According to HSE06 hybrid DFT, a vacancy of Si next to interstitial O in diamond cubic Si [Fd-3m] (in its lowest form at each charge) (remark: a charge isn't stable at this strain) has a change in formation energy at -2% biaxial strain in the (001) plane in the most favourable orientation (charge -1, Fermi level at the valence band top) of -659 meV. According to HSE06 hybrid DFT, the V$_{\mathrm{N}}$-H$_{\mathrm{i}}$ complex in boron nitride [F$\bar{4}$3m, no. 216] (energetically preferred configuration in each charge state) (remark: it may have changed its form; not checked against measurements) has a change in formation energy at -2% biaxial strain in the (001) plane in the most favourable orientation (charge 0) of -444 meV.